DFT results

crystal & space group & system & theory & result \\
\hline
trigonal LiPdGaF$_6$ (lithium palladium gallium fluoride) & P$\bar{3}$1c, no. 163 & +2% (0001) biaxial strain & r2SCAN & mean atomic volume 11.5 Å³/atom \\
rhombohedral CGa$_2$S & R3m, no. 160 & under uniaxial strain of -1% in the [0001] direction & MACE-MPA-0 (machine-learned potential) & mean atomic volume 15.8 Å³/atom \\
trigonal MoS$_3$SeW & P3m1, no. 156 & (0001) biaxial strain, ε$_∥$ = -4.5%, ε$_⊥$ = 0 & GLLB-SC & calculated smallest valence-to-conduction band gap at the same k-point 1.859 eV \\
monoclinic IrCoGe$_2$ (iridium cobalt germanide) & P2$_1$, no. 4 & - & MACE-MPA-0 (machine-learned potential) & Hill-averaged shear modulus G$_H$ 53.91 GPa; VRH-averaged elastic modulus E 141.1 GPa \\
tetragonal intermetallic SrMg$_2$Tl & P4/mmm, no. 123 & - & rSCAN & calculated VBM–CBM gap 0.00 eV \\
Ge$_2$SSe & - & nanosheet, in-plane strain: +2%, biaxial & PBEsol & VBM depth below vacuum 4.71 eV \\
trigonal S$_2$Se$_2$VW & P3m1, no. 156 & - & rev-vdW-DF2 & net magnetization 0.13 μB per atom \\
cubic Al$_3$BN$_4$ & P$\bar{4}$3m, no. 215 & +1.2% (001) biaxial strain & GW (G0W0@PBEsol) & calculated smallest valence-to-conduction band gap at the same k-point 4.534 eV \\